Relaxed structures from a DFT study of Cr on Sn's site in SnO2 (P42/mnm)

They can include metastable forms and reference structures, such as a clean host or a free molecule. Learned potentials proposed many of the starting structures, and made any amorphous part.

A periodic cell (CrO80Sn39, charge +1, net moment 1 μB), relaxed in HSE06:
120
Lattice="9.5091 -4.7546 -6.3757 -4.7546 -9.5091 6.3757 -9.5091 4.7546 -6.3757" pbc="T T T"
O 0.917 -0.948 -11.171
O 1.441 -3.314 -9.583
O -1.421 -1.489 -9.586
O -3.305 1.455 -9.56
O -3.827 -5.674 -7.972
O -0.912 -3.838 -7.991
O 3.824 -3.838 -7.972
Sn -2.362 -2.38 -7.974
Sn 2.373 -2.385 -7.964
O -3.827 -0.926 -7.98
O 0.929 -0.921 -7.968
O -5.704 0.906 -7.953
O -3.297 -8.056 -6.376
O -1.453 -6.215 -6.376
O 3.286 -6.207 -6.376
Sn -0.004 -4.76 -6.376
Sn 4.753 -4.761 -6.376
Sn -4.751 -4.749 -6.376
O -3.285 -3.299 -6.376
O 1.449 -3.305 -6.376
O 6.214 -3.307 -6.376
O -6.196 -1.465 -6.376
O -1.444 -1.456 -6.376
Sn -4.738 -0.014 -6.376
O -8.186 1.324 -6.376
O -3.302 1.454 -6.376
O -8.644 -0.87 -4.946
O -5.666 -8.586 -4.774
O -0.937 -8.602 -4.784
O 3.824 -8.58 -4.772
Sn -7.132 -7.132 -4.781
Sn -2.38 -7.131 -4.779
Sn 2.366 -7.126 -4.778
Sn 7.135 -7.134 -4.798
O -3.827 -5.674 -4.78
O 0.914 -5.671 -4.76
O 5.666 -5.686 -4.775
O -5.666 -3.824 -4.775
O -0.912 -3.838 -4.761
O 3.824 -3.838 -4.78
Sn -7.136 -2.379 -4.8
Sn -2.362 -2.38 -4.777
Sn 2.373 -2.385 -4.788
O -3.827 -0.927 -4.771
O 0.929 -0.921 -4.783
O -5.704 0.906 -4.799
Sn -7.135 2.369 -4.765
O -1.465 -10.973 -3.183
Sn -4.739 -9.505 -3.187
Sn -0.008 -9.508 -3.183
Sn 4.76 -9.511 -3.19
O 6.252 -8.079 -3.207
O -3.281 -8.044 -3.174
O 1.423 -8.019 -3.168
O -6.211 -6.209 -3.185
O -1.439 -6.197 -3.176
O 3.256 -6.183 -3.166
Sn -9.517 -4.753 -3.193
Sn -4.749 -4.756 -3.186
Sn -0.003 -4.758 -3.151
Sn 4.748 -4.754 -3.187
O -8.085 -3.264 -3.207
O -3.257 -3.324 -3.169
O 1.441 -3.314 -3.168
O -1.421 -1.489 -3.166
O -10.948 -1.443 -3.2
O -6.253 -1.429 -3.21
Sn -9.512 -0.003 -3.225
Sn -4.761 0 -3.189
O -3.305 1.455 -3.191
Sn 2.377 -11.887 -1.595
O 0.917 -10.434 -1.598
O -5.671 -8.591 -1.594
O -0.915 -8.574 -1.585
O 3.844 -8.578 -1.601
Sn -7.132 -7.133 -1.595
Sn -2.345 -7.096 -1.577
Sn 2.373 -7.133 -1.576
O -8.604 -5.68 -1.593
O -3.821 -5.661 -1.583
O -10.446 -3.847 -1.592
O -5.685 -3.825 -1.604
Sn -11.889 -2.376 -1.597
Sn -7.143 -2.371 -1.598
Sn -2.374 -2.38 -1.577
Sn 2.374 -2.385 -1.61
O -8.595 -0.916 -1.615
O -3.843 -0.931 -1.601
O 0.917 -0.948 -1.581
O 0.865 -5.624 -1.43
O -0.868 -3.889 -1.431
Sn 4.752 -14.253 0
O -1.458 -10.971 0
O 3.3 -10.964 0
Sn -4.742 -9.499 0
Sn -0.001 -9.519 0
O 1.471 -8.076 0
O -3.269 -8.021 0
O -11.009 -6.259 0
O -6.216 -6.207 0
O -1.36 -6.113 0
Sn -9.517 -4.759 0
Sn -4.769 -4.744 0
Cr 0.047 -4.709 0
O -8.067 -3.294 0
O -3.319 -3.283 0
O -1.464 -1.439 0
O -0.868 -3.889 1.431
O 0.917 -10.434 1.598
O -5.671 -8.591 1.594
O -0.914 -8.574 1.584
Sn -7.132 -7.133 1.595
Sn -2.345 -7.096 1.577
O -8.604 -5.68 1.593
O -3.821 -5.661 1.583
O -1.465 -10.973 3.183
Sn -4.739 -9.505 3.187
O -3.28 -8.044 3.174
O -6.211 -6.209 3.185
O -5.666 -8.586 4.774

A periodic cell (CrO80Sn39, net moment 2 μB), relaxed in HSE06:
120
Lattice="9.5091 -4.7546 -6.3757 -4.7546 -9.5091 6.3757 -9.5091 4.7546 -6.3757" pbc="T T T"
O 0.885 -0.888 -11.26
O 1.428 -3.282 -9.574
O -1.449 -1.446 -9.562
Sn 0 0 -9.61
O -3.273 1.443 -9.572
O -3.835 -5.687 -7.963
O -0.938 -3.841 -7.966
O 3.821 -3.829 -7.975
Sn -2.385 -2.371 -7.97
Sn 2.36 -2.375 -7.972
O -3.839 -0.914 -7.967
O 0.913 -0.918 -7.986
O -5.682 0.938 -7.977
O -3.389 -8.146 -6.376
O -1.487 -6.251 -6.376
O 3.298 -6.207 -6.376
Sn -0.02 -4.768 -6.376
Sn -4.757 -4.75 -6.376
Sn 4.746 -4.741 -6.376
O -3.302 -3.296 -6.376
O 1.438 -3.301 -6.376
O 6.192 -3.283 -6.376
O -1.458 -1.455 -6.376
O -6.218 -1.447 -6.376
Sn -4.767 0.021 -6.376
Sn 0 0 -6.376
O -8.043 1.433 -6.376
O -3.289 1.459 -6.376
O -5.64 -8.621 -4.884
O -0.932 -8.605 -4.788
O 3.843 -8.584 -4.784
Sn -7.105 -7.152 -4.793
Sn -2.409 -7.171 -4.79
Sn 2.377 -7.132 -4.782
Sn 7.164 -7.092 -4.791
O -3.835 -5.687 -4.789
O 0.912 -5.679 -4.784
O 5.686 -5.659 -4.788
O -5.665 -3.824 -4.776
O -0.938 -3.841 -4.785
O 3.821 -3.829 -4.777
Sn -7.132 -2.377 -4.781
Sn -2.385 -2.371 -4.782
Sn 2.36 -2.375 -4.779
O -8.599 -0.93 -4.776
O -3.839 -0.914 -4.785
O 0.913 -0.918 -4.766
O -5.682 0.938 -4.775
Sn -7.159 2.398 -4.793
O -1.482 -10.952 -3.196
Sn 0.001 -9.518 -3.187
Sn 4.77 -9.504 -3.189
O -3.306 -8.063 -3.187
O 1.457 -8.057 -3.191
O 6.222 -8.04 -3.2
O -6.183 -6.226 -3.198
O -1.467 -6.224 -3.2
O 3.298 -6.206 -3.191
Sn -9.508 -4.763 -3.189
Sn -0.016 -4.759 -3.189
Sn -4.739 -4.749 -3.187
Sn 4.753 -4.746 -3.187
O -8.052 -3.303 -3.185
O -3.288 -3.285 -3.176
O 1.428 -3.282 -3.178
O -10.976 -1.469 -3.176
O -6.212 -1.452 -3.185
O -1.449 -1.446 -3.189
Sn -9.525 -0.005 -3.187
Sn -4.756 0.009 -3.189
O -3.273 1.443 -3.18
Sn 0 0 -3.142
Sn 2.404 -11.907 -1.583
O 0.927 -10.447 -1.601
O -5.668 -8.591 -1.61
O -0.916 -8.595 -1.591
O 3.844 -8.579 -1.6
Sn -7.114 -7.133 -1.597
Sn -2.37 -7.138 -1.594
Sn 2.377 -7.132 -1.595
O -8.575 -5.679 -1.599
O -3.817 -5.668 -1.591
O 0.911 -5.684 -1.6
O -10.441 -3.85 -1.588
O -5.666 -3.83 -1.592
O -0.919 -3.822 -1.587
Sn -11.918 -2.417 -1.586
Sn -7.132 -2.377 -1.594
Sn 2.35 -2.356 -1.583
Sn -2.345 -2.337 -1.585
O -8.598 -0.924 -1.592
O -3.823 -0.904 -1.588
O 0.885 -0.888 -1.492
O -1.465 -10.968 0
O 3.288 -10.942 0
Sn 0.012 -9.53 0
O -3.297 -8.054 0
O 1.463 -8.062 0
O -10.946 -6.226 0
O -6.193 -6.208 0
O -1.452 -6.212 0
Sn -9.501 -4.768 0
Sn 0.002 -4.759 0
Sn -4.735 -4.741 0
O -8.053 -3.301 0
O -3.268 -3.258 0
O -1.365 -1.362 0
Cr 0 0 0
O 0.927 -10.447 1.601
O -5.668 -8.591 1.61
O -0.916 -8.595 1.591
Sn -7.114 -7.133 1.596
Sn -2.37 -7.138 1.594
O -8.575 -5.679 1.599
O -3.817 -5.668 1.59
O -0.919 -3.822 1.587
O -1.482 -10.952 3.196
O -3.306 -8.063 3.186
O -6.183 -6.226 3.198
O -5.64 -8.621 4.884

A periodic cell (CrO80Sn39, charge -1, net moment 3 μB), relaxed in HSE06:
120
Lattice="9.5091 -4.7546 -6.3757 -4.7546 -9.5091 6.3757 -9.5091 4.7546 -6.3757" pbc="T T T"
O 0.904 -0.907 -11.2
O 1.441 -3.299 -9.565
O -1.46 -1.45 -9.556
Sn 0 0 -9.613
O -3.293 1.456 -9.562
O -3.828 -5.669 -7.971
O -0.933 -3.834 -7.968
O 3.818 -3.83 -7.969
Sn -2.388 -2.37 -7.974
Sn 2.361 -2.374 -7.972
O -3.848 -0.912 -7.964
O 0.914 -0.918 -7.98
O -5.693 0.94 -7.975
O -3.324 -8.083 -6.376
O -1.459 -6.225 -6.376
O 3.298 -6.208 -6.376
Sn -4.754 -4.756 -6.376
Sn -0.016 -4.761 -6.376
Sn 4.754 -4.744 -6.376
O -3.304 -3.294 -6.376
O 1.44 -3.299 -6.376
O 6.191 -3.282 -6.376
O -1.463 -1.453 -6.376
O -6.22 -1.445 -6.376
Sn -4.775 0.028 -6.376
Sn 0 0 -6.376
O -8.044 1.433 -6.376
O -3.294 1.46 -6.376
O -5.658 -8.601 -4.825
O -0.913 -8.599 -4.779
O 3.835 -8.587 -4.784
Sn -7.092 -7.165 -4.788
Sn -2.406 -7.17 -4.801
Sn 2.377 -7.131 -4.782
Sn 7.16 -7.093 -4.801
O -3.828 -5.669 -4.781
O 0.92 -5.675 -4.784
O 5.667 -5.664 -4.778
O -5.666 -3.821 -4.779
O -0.933 -3.834 -4.784
O 3.818 -3.83 -4.782
Sn -7.132 -2.377 -4.781
Sn -2.388 -2.37 -4.778
Sn 2.361 -2.374 -4.78
O -8.597 -0.933 -4.779
O -3.848 -0.912 -4.787
O 0.914 -0.918 -4.772
O -5.693 0.94 -4.777
Sn -7.171 2.411 -4.788
O -1.461 -10.964 -3.186
Sn 0.009 -9.524 -3.185
Sn 4.768 -9.502 -3.19
O -3.295 -8.058 -3.181
O 1.46 -8.058 -3.189
O 6.215 -8.038 -3.204
O -6.195 -6.209 -3.189
O -1.46 -6.224 -3.204
O 3.294 -6.205 -3.189
Sn -9.5 -4.769 -3.191
Sn -0.013 -4.76 -3.19
Sn -4.741 -4.748 -3.186
Sn 4.746 -4.739 -3.185
O -8.049 -3.303 -3.187
O -3.294 -3.284 -3.172
O 1.441 -3.299 -3.187
O -10.969 -1.47 -3.173
O -6.215 -1.45 -3.187
O -1.46 -1.45 -3.196
Sn -9.523 -0.006 -3.186
Sn -4.763 0.015 -3.191
O -3.293 1.456 -3.19
Sn 0 0.001 -3.139
Sn 2.417 -11.919 -1.588
O 0.939 -10.448 -1.599
O -5.669 -8.59 -1.604
O -0.907 -8.596 -1.589
O 3.843 -8.575 -1.597
Sn -7.116 -7.134 -1.596
Sn -2.367 -7.139 -1.598
Sn 2.377 -7.131 -1.595
O -8.572 -5.678 -1.594
O -3.821 -5.675 -1.592
O 0.912 -5.687 -1.597
O -10.422 -3.844 -1.598
O -5.675 -3.833 -1.592
O -0.926 -3.839 -1.595
Sn -11.915 -2.415 -1.575
Sn -7.132 -2.377 -1.594
Sn -2.349 -2.338 -1.575
Sn 2.338 -2.344 -1.588
O -8.589 -0.921 -1.592
O -3.842 -0.909 -1.598
O 0.904 -0.907 -1.551
O -1.461 -10.968 0
O 3.29 -10.941 0
Sn 0.02 -9.536 0
O -3.291 -8.055 0
O 1.465 -8.063 0
O -10.946 -6.226 0
O -6.195 -6.209 0
O -1.45 -6.215 0
Sn -9.509 -4.764 0
Sn 0 -4.752 0
Sn -4.738 -4.747 0
O -8.053 -3.3 0
O -3.295 -3.284 0
O -1.431 -1.425 0
Cr 0 0.001 0
O 0.939 -10.448 1.599
O -5.669 -8.59 1.603
O -0.907 -8.596 1.588
Sn -7.116 -7.134 1.596
Sn -2.367 -7.139 1.598
O -8.572 -5.678 1.593
O -3.821 -5.675 1.592
O -0.926 -3.839 1.594
O -1.461 -10.964 3.186
O -3.295 -8.058 3.18
O -6.195 -6.209 3.188
O -5.658 -8.601 4.824

A periodic cell (CrO80Sn39, charge +1, net moment 1 μB), relaxed in DD-r2SCAN (24.3% exact exchange):
120
Lattice="9.4416 -4.7208 -6.343 -4.7208 -9.4416 6.343 -9.4416 4.7208 -6.343" pbc="T T T"
O 0.911 -0.937 -11.112
O 1.429 -3.29 -9.528
O -1.41 -1.475 -9.534
O -3.28 1.443 -9.511
O -3.796 -5.633 -7.93
O -0.908 -3.808 -7.949
O 3.798 -3.807 -7.93
Sn -2.346 -2.363 -7.932
Sn 2.36 -2.364 -7.927
O -3.796 -0.922 -7.939
O 0.93 -0.908 -7.926
O -5.659 0.901 -7.914
Sn -4.723 -9.431 -6.343
O -3.275 -7.997 -6.343
O -1.439 -6.163 -6.343
O 3.265 -6.163 -6.343
Sn -4.719 -4.713 -6.343
Sn 0.001 -4.72 -6.343
Sn 4.72 -4.727 -6.343
O -3.264 -3.277 -6.343
O 1.44 -3.277 -6.343
O 6.167 -3.281 -6.343
O -6.148 -1.455 -6.343
O -1.43 -1.443 -6.343
Sn -4.705 -0.012 -6.343
O -8.116 1.326 -6.343
O -3.276 1.442 -6.343
O -8.576 -0.865 -4.912
O -5.63 -8.521 -4.751
O -0.928 -8.532 -4.759
Sn -7.081 -7.081 -4.755
Sn -2.359 -7.077 -4.759
Sn 2.348 -7.077 -4.753
Sn 7.087 -7.082 -4.773
O -3.796 -5.633 -4.755
O -5.628 -3.793 -4.75
O 3.798 -3.807 -4.755
Sn -7.086 -2.359 -4.773
Sn -2.346 -2.363 -4.753
Sn 2.36 -2.364 -4.759
O 0.93 -0.908 -4.759
O -5.659 0.901 -4.771
Sn -7.1 2.338 -4.756
O 3.798 -8.518 -4.747
O 0.909 -5.632 -4.737
O 5.629 -5.647 -4.75
O -0.908 -3.808 -4.737
O -3.796 -0.922 -4.747
O -1.457 -10.893 -3.176
Sn -4.708 -9.439 -3.173
Sn -0.011 -9.443 -3.17
Sn 4.728 -9.441 -3.173
O -3.262 -7.989 -3.166
O 1.411 -7.965 -3.151
O 6.207 -8.023 -3.19
O -6.161 -6.162 -3.168
O -1.427 -6.15 -3.157
O 3.236 -6.138 -3.152
Sn -9.453 -4.722 -3.173
Sn -4.714 -4.721 -3.17
Sn 4.715 -4.72 -3.17
O -3.235 -3.302 -3.152
O 1.429 -3.29 -3.157
O -8.031 -3.244 -3.191
O -1.41 -1.475 -3.151
O -10.869 -1.429 -3.185
O -6.205 -1.418 -3.191
Sn -9.441 0.001 -3.205
Sn -4.727 0.001 -3.173
O -3.28 1.443 -3.174
Sn 0.001 -4.72 -3.137
Sn 2.361 -11.801 -1.587
O 0.91 -10.361 -1.592
O -5.626 -8.523 -1.585
O -0.909 -8.503 -1.574
O 3.814 -8.514 -1.593
Sn -7.081 -7.081 -1.586
Sn -2.34 -7.056 -1.585
Sn 2.356 -7.079 -1.569
O -8.535 -5.639 -1.585
O -3.782 -5.621 -1.571
O -10.37 -3.812 -1.584
O -5.644 -3.797 -1.596
Sn -11.801 -2.356 -1.584
Sn -7.094 -2.357 -1.589
Sn -2.355 -2.361 -1.569
Sn 2.342 -2.383 -1.586
O -8.532 -0.911 -1.606
O -3.812 -0.926 -1.593
O 0.911 -0.937 -1.574
O 0.866 -5.586 -1.43
O -0.864 -3.854 -1.43
O -1.444 -10.885 0
O 3.276 -10.88 0
Sn 0.003 -9.451 0
Sn -4.707 -9.431 0
O -3.238 -7.956 0
O 1.455 -8.016 0
O -10.923 -6.206 0
O -6.165 -6.161 0
O -1.325 -6.046 0
Sn -9.454 -4.73 0
Sn -4.735 -4.707 0
Cr 0.002 -4.719 0
O -8.01 -3.276 0
O -3.292 -3.264 0
O -1.454 -1.424 0
O -0.864 -3.854 1.431
O 0.91 -10.361 1.592
O -5.626 -8.523 1.585
O -0.909 -8.503 1.574
Sn -7.081 -7.081 1.587
Sn -2.34 -7.056 1.586
O -8.535 -5.639 1.585
O -3.782 -5.621 1.572
O -1.457 -10.893 3.177
Sn -4.708 -9.439 3.173
O -3.262 -7.989 3.166
O -6.161 -6.162 3.169
O -5.629 -8.521 4.751

A periodic cell (CrO80Sn39, net moment 2 μB), relaxed in DD-r2SCAN (24.3% exact exchange):
120
Lattice="9.4416 -4.7208 -6.343 -4.7208 -9.4416 6.343 -9.4416 4.7208 -6.343" pbc="T T T"
O 0.882 -0.885 -11.198
Sn 0 0 -9.558
O 1.417 -3.262 -9.524
O -1.437 -1.434 -9.513
O -3.252 1.431 -9.522
O -3.806 -5.648 -7.921
O -0.933 -3.811 -7.925
O 3.792 -3.8 -7.934
Sn -2.367 -2.354 -7.929
Sn 2.343 -2.359 -7.931
O -3.81 -0.91 -7.925
O 0.908 -0.913 -7.944
O -5.644 0.933 -7.935
O -3.364 -8.087 -6.342
O -1.473 -6.203 -6.343
O 3.277 -6.162 -6.343
Sn -4.723 -4.716 -6.343
Sn -0.02 -4.734 -6.343
Sn 4.712 -4.708 -6.343
O -3.281 -3.275 -6.343
O 1.426 -3.279 -6.343
O 6.146 -3.262 -6.343
O -6.172 -1.434 -6.343
O -1.446 -1.442 -6.343
Sn -4.733 0.021 -6.343
Sn 0 0 -6.343
O -7.988 1.422 -6.343
O -3.268 1.447 -6.342
O -5.603 -8.556 -4.855
O -0.928 -8.541 -4.763
O 3.813 -8.522 -4.759
Sn -7.056 -7.101 -4.768
Sn -2.392 -7.119 -4.765
Sn 2.36 -7.081 -4.757
Sn 7.112 -7.043 -4.765
O -3.806 -5.648 -4.764
O 0.908 -5.64 -4.759
O 5.648 -5.621 -4.763
O -5.627 -3.795 -4.751
O -0.933 -3.811 -4.76
O 3.792 -3.8 -4.752
Sn -7.082 -2.36 -4.755
Sn -2.367 -2.354 -4.757
Sn 2.343 -2.359 -4.754
O -8.536 -0.925 -4.751
O -3.81 -0.909 -4.76
Sn -7.107 2.381 -4.768
O 0.908 -0.913 -4.741
O -5.644 0.933 -4.75
O -1.469 -10.872 -3.179
Sn 0.001 -9.45 -3.17
Sn 4.736 -9.437 -3.172
O -3.284 -8.007 -3.169
O 1.444 -8.002 -3.174
O 6.175 -7.985 -3.183
O -6.138 -6.18 -3.181
O -1.455 -6.177 -3.183
O 3.276 -6.16 -3.174
Sn -9.441 -4.729 -3.172
Sn -4.706 -4.716 -3.17
Sn -0.016 -4.725 -3.172
Sn 4.72 -4.712 -3.17
O -7.998 -3.281 -3.168
O -3.267 -3.264 -3.159
O 1.416 -3.261 -3.161
O -10.896 -1.456 -3.159
O -6.166 -1.439 -3.168
O -1.438 -1.434 -3.173
Sn -9.457 -0.005 -3.17
Sn -4.722 0.009 -3.172
O -3.252 1.431 -3.163
Sn 0 0 -3.127
Sn 2.386 -11.822 -1.574
O 0.923 -10.374 -1.592
O -5.629 -8.528 -1.601
O -0.911 -8.531 -1.583
O 3.814 -8.516 -1.591
Sn -7.064 -7.082 -1.588
Sn -2.354 -7.087 -1.586
Sn 2.36 -7.081 -1.587
O -8.513 -5.641 -1.591
O -3.789 -5.63 -1.582
O 0.906 -5.646 -1.591
O -10.369 -3.82 -1.579
O -5.629 -3.801 -1.583
O -0.915 -3.793 -1.579
Sn -11.833 -2.399 -1.577
Sn -7.081 -2.36 -1.585
Sn -2.33 -2.322 -1.577
Sn 2.334 -2.34 -1.574
O -8.534 -0.919 -1.583
O -3.794 -0.9 -1.579
O 0.882 -0.885 -1.488
O -1.453 -10.888 0
O 3.267 -10.863 0.001
Sn 0.011 -9.461 0
O -3.275 -7.999 0
O 1.451 -8.007 0
O -10.867 -6.179 0
O -6.147 -6.161 0.001
O -1.441 -6.166 0.001
Sn -9.433 -4.733 0
Sn -4.701 -4.707 0.001
Sn 0.002 -4.725 0
O -7.998 -3.28 0
O -3.248 -3.238 0
O -1.357 -1.354 0
Cr 0 0 0
O 0.922 -10.374 1.593
O -5.629 -8.528 1.602
O -0.911 -8.531 1.583
Sn -7.064 -7.082 1.589
Sn -2.354 -7.087 1.587
O -8.513 -5.641 1.592
O -3.788 -5.63 1.583
O -0.915 -3.793 1.579
O -1.469 -10.872 3.18
O -3.284 -8.007 3.17
O -6.138 -6.18 3.182
O -5.603 -8.557 4.856

A periodic cell (CrO80Sn39, charge -1, net moment 3 μB), relaxed in DD-r2SCAN (24.3% exact exchange):
120
Lattice="9.4416 -4.7208 -6.343 -4.7208 -9.4416 6.343 -9.4416 4.7208 -6.343" pbc="T T T"
O 0.901 -0.905 -11.138
Sn 0 0 -9.562
O 1.43 -3.279 -9.515
O -1.448 -1.438 -9.506
O -3.274 1.445 -9.512
O -3.799 -5.631 -7.93
O -0.928 -3.804 -7.927
O 3.789 -3.802 -7.928
Sn -2.371 -2.353 -7.932
Sn 2.345 -2.358 -7.931
O -3.818 -0.908 -7.923
O 0.91 -0.914 -7.938
O -5.654 0.934 -7.934
O -3.3 -8.025 -6.343
O -1.447 -6.178 -6.343
O 3.276 -6.162 -6.343
Sn -4.72 -4.722 -6.343
Sn -0.016 -4.727 -6.343
Sn 4.72 -4.712 -6.343
O -3.282 -3.272 -6.343
O 1.428 -3.277 -6.343
O 6.144 -3.26 -6.343
O -6.174 -1.433 -6.343
O -1.451 -1.441 -6.343
Sn -4.74 0.026 -6.343
Sn 0 0 -6.343
O -7.988 1.419 -6.343
O -3.273 1.448 -6.343
O -5.623 -8.536 -4.795
O -0.909 -8.535 -4.753
O 3.805 -8.524 -4.759
Sn -7.045 -7.111 -4.763
Sn -2.389 -7.118 -4.775
Sn 2.36 -7.081 -4.757
Sn 7.109 -7.043 -4.775
O -3.799 -5.631 -4.756
O 0.915 -5.637 -4.759
O 5.629 -5.627 -4.753
O -5.628 -3.792 -4.754
O -0.928 -3.804 -4.759
O 3.789 -3.802 -4.758
Sn -7.081 -2.36 -4.757
Sn -2.371 -2.353 -4.753
Sn 2.345 -2.358 -4.755
O -8.535 -0.929 -4.754
O -3.818 -0.908 -4.762
O -5.655 0.934 -4.752
Sn -7.118 2.391 -4.763
O 0.91 -0.914 -4.747
O -1.448 -10.886 -3.169
Sn 0.008 -9.455 -3.169
Sn 4.734 -9.435 -3.174
O -3.274 -8.003 -3.163
O 1.448 -8.002 -3.172
O 6.168 -7.984 -3.187
O -6.151 -6.162 -3.172
O -1.448 -6.178 -3.187
O 3.273 -6.159 -3.172
Sn -9.434 -4.735 -3.174
Sn -4.708 -4.714 -3.169
Sn -0.013 -4.727 -3.174
Sn 4.712 -4.706 -3.169
O -7.994 -3.282 -3.171
O -3.273 -3.263 -3.156
O 1.43 -3.279 -3.171
O -10.89 -1.457 -3.156
O -6.169 -1.439 -3.171
O -1.448 -1.438 -3.179
Sn -9.455 -0.006 -3.169
Sn -4.729 0.014 -3.174
O -3.274 1.445 -3.173
Sn 0 0 -3.123
Sn 2.397 -11.832 -1.58
O 0.933 -10.375 -1.591
O -5.631 -8.527 -1.595
O -0.903 -8.533 -1.58
O 3.814 -8.512 -1.589
Sn -7.066 -7.083 -1.588
Sn -2.351 -7.088 -1.589
Sn 2.36 -7.081 -1.586
O -8.51 -5.639 -1.585
O -3.793 -5.637 -1.584
O 0.906 -5.649 -1.588
O -10.35 -3.814 -1.589
O -5.637 -3.804 -1.584
O -0.922 -3.81 -1.587
Sn -11.83 -2.397 -1.567
Sn -7.081 -2.36 -1.585
Sn -2.333 -2.323 -1.567
Sn 2.324 -2.33 -1.58
O -8.526 -0.917 -1.584
O -3.813 -0.906 -1.589
O 0.901 -0.905 -1.547
O -1.449 -10.889 0
O 3.267 -10.86 0
Sn 0.019 -9.467 0
O -3.27 -8 0
O 1.453 -8.008 0
O -10.865 -6.181 0
O -6.15 -6.164 0
O -1.439 -6.169 0
Sn -9.442 -4.729 0
Sn -4.706 -4.714 0
Sn -0.001 -4.719 0
O -7.998 -3.279 0
O -3.275 -3.263 0
O -1.422 -1.416 0
Cr 0 0 0
O 0.933 -10.375 1.591
O -5.631 -8.527 1.596
O -0.903 -8.533 1.581
Sn -7.066 -7.083 1.588
Sn -2.351 -7.088 1.59
O -8.51 -5.639 1.585
O -3.793 -5.637 1.584
O -0.922 -3.81 1.587
O -1.448 -10.886 3.17
O -3.274 -8.003 3.164
O -6.151 -6.162 3.172
O -5.623 -8.536 4.796

A periodic cell (CrO80Sn39, charge +1, net moment 1 μB), relaxed in r2SCAN:
120
Lattice="9.5192 -4.7596 -6.4013 -4.7596 -9.5192 6.4013 -9.5192 4.7596 -6.4013" pbc="T T T"
O 0.917 -0.943 -11.214
O 1.442 -3.316 -9.617
O -1.422 -1.488 -9.621
O -3.306 1.456 -9.598
O -3.829 -5.679 -8.003
O -0.915 -3.84 -8.02
O 3.83 -3.839 -8.003
Sn -2.366 -2.383 -8.005
Sn 2.38 -2.383 -8
O -3.828 -0.929 -8.012
O 0.936 -0.916 -8
O -5.703 0.907 -7.987
Sn -4.761 -9.507 -6.401
O -3.301 -8.061 -6.401
O -1.452 -6.215 -6.401
O 3.292 -6.214 -6.401
Sn -4.757 -4.752 -6.401
Sn 0.001 -4.759 -6.401
Sn 4.759 -4.766 -6.401
O -3.29 -3.304 -6.401
O 1.453 -3.303 -6.401
O 6.219 -3.308 -6.401
O -6.199 -1.468 -6.401
O -1.443 -1.457 -6.401
Sn -4.743 -0.013 -6.401
O -8.172 1.347 -6.401
O -3.302 1.455 -6.401
O -8.645 -0.874 -4.954
O -5.675 -8.592 -4.794
O -0.935 -8.602 -4.803
O 3.829 -8.589 -4.79
Sn -7.139 -7.139 -4.799
Sn -2.379 -7.135 -4.802
Sn 2.367 -7.135 -4.797
Sn 7.145 -7.14 -4.817
O -3.829 -5.679 -4.799
O 0.916 -5.678 -4.782
O 5.674 -5.692 -4.793
O -5.673 -3.825 -4.794
O -0.915 -3.84 -4.782
O 3.83 -3.839 -4.799
Sn -7.143 -2.378 -4.817
Sn -2.366 -2.383 -4.797
Sn 2.38 -2.383 -4.802
O -3.828 -0.929 -4.79
O 0.936 -0.916 -4.802
O -5.703 0.907 -4.815
Sn -7.157 2.358 -4.803
O -1.47 -10.984 -3.206
Sn -4.747 -9.517 -3.202
Sn -0.011 -9.521 -3.199
Sn 4.767 -9.519 -3.202
O -3.288 -8.053 -3.194
O 6.258 -8.088 -3.219
O 1.423 -8.03 -3.181
O -6.212 -6.214 -3.197
O -1.441 -6.202 -3.186
O 3.263 -6.189 -3.182
Sn -9.53 -4.761 -3.202
Sn -4.753 -4.759 -3.199
Sn 0.001 -4.759 -3.167
Sn 4.754 -4.758 -3.199
O -8.096 -3.27 -3.22
O -3.261 -3.329 -3.182
O 1.442 -3.316 -3.185
O -1.422 -1.488 -3.181
O -10.96 -1.442 -3.215
O -6.256 -1.43 -3.219
Sn -9.518 0.001 -3.234
Sn -4.765 0.001 -3.202
O -3.306 1.456 -3.204
Sn 2.38 -11.898 -1.602
O 0.917 -10.445 -1.606
O -5.673 -8.594 -1.6
O -0.916 -8.575 -1.588
O 3.846 -8.585 -1.607
Sn -7.139 -7.139 -1.601
Sn -2.36 -7.116 -1.598
Sn 2.376 -7.138 -1.584
O -8.605 -5.683 -1.599
O -3.815 -5.666 -1.586
O -10.454 -3.843 -1.599
O -5.69 -3.829 -1.611
Sn -11.898 -2.375 -1.599
Sn -7.152 -2.375 -1.604
Sn -2.375 -2.38 -1.584
Sn 2.362 -2.402 -1.598
O -8.603 -0.918 -1.619
O -3.845 -0.933 -1.607
O 0.917 -0.943 -1.588
O 0.874 -5.634 -1.447
O -0.873 -3.884 -1.447
O -1.457 -10.976 0
O 3.302 -10.97 0
Sn -4.748 -9.51 0
Sn 0.003 -9.529 0
O 1.469 -8.082 0
O -3.268 -8.024 0
O -11.009 -6.254 0
O -6.216 -6.213 0
O -1.346 -6.105 0
Sn -9.53 -4.767 0
Cr 0.001 -4.759 0
Sn -4.775 -4.746 0
O -8.075 -3.301 0
O -3.319 -3.29 0
O -1.467 -1.436 0
O -0.873 -3.884 1.448
O 0.917 -10.445 1.607
O -5.672 -8.594 1.6
O -0.916 -8.575 1.589
Sn -7.139 -7.139 1.601
Sn -2.36 -7.116 1.599
O -8.605 -5.683 1.6
O -3.815 -5.666 1.586
O -1.47 -10.984 3.207
Sn -4.747 -9.517 3.202
O -3.288 -8.053 3.195
O -6.212 -6.214 3.198
O -5.675 -8.592 4.795
